| Compound | Symmetry | Functional | Remark | Energy of formation [eV/atom] |
|---|---|---|---|---|
| Gd<sub>2</sub>B<sub>3</sub>C<sub>2</sub> | Cmmm | DFT-HSE06 | doubtful: it includes the strain energy of another functional's geometry | -0.49 |
| tetragonal RbK2TeH | P4/mmm | DFT-r2SCAN | - | -0.85 |
| MgCd<sub>4</sub>Zn<sub>3</sub>S<sub>8</sub> | P3m1 | DFT-r2SCAN | - | -0.94 |
| Sr<sub>3</sub>CaZn<sub>4</sub>O<sub>8</sub> | Pm | MACE-MPA-0 (machine-learned potential) | - | -2.23 |
| HfNb<sub>2</sub>Si<sub>2</sub> | P4/mbm | DFT-r2SCAN | - | -0.81 |
| K<sub>2</sub>IrO<sub>4</sub> | C2/m | DFT-PBEsol | - | -1.20 |
| tetragonal Rh4NiZnIn2 | P4/mmm | DFT-PBEsol | - | -0.26 |
| TiNbCoSi<sub>2</sub> | C2/m | DFT-HSE06 | - | -0.71 |
| Be<sub>2</sub>Cd<sub>2</sub>SnPb<sub>3</sub>As<sub>8</sub> | C2 | DFT-r2SCAN | - | -0.11 |
| Sc<sub>3</sub>As<sub>2</sub>S | P-3m1 | DFT-PBEsol | - | -1.64 |
| Hf4Zr2GaSb2 | Amm2 | BEEF-vdW | - | -0.53 |
| Zr<sub>4</sub>Ir<sub>4</sub>FeCoNi<sub>2</sub>Al<sub>4</sub> | I-42m | WC | - | -0.74 |
| SrPdNiAl5 | Imm2 | r2SCAN+rVV10 | - | -0.57 |
| NdIr<sub>2</sub>Ge<sub>2</sub> | P4/nmm | DFT-PBEsol | - | -0.53 |
| Fe3Pd2Pt2Ni2 | Cm | DFT-r2SCAN | - | -0.19 |
| ordered MoS<sub>1.5</sub>Te<sub>0.5</sub> | C2/m | r2SCAN+D3(BJ) | - | -0.85 |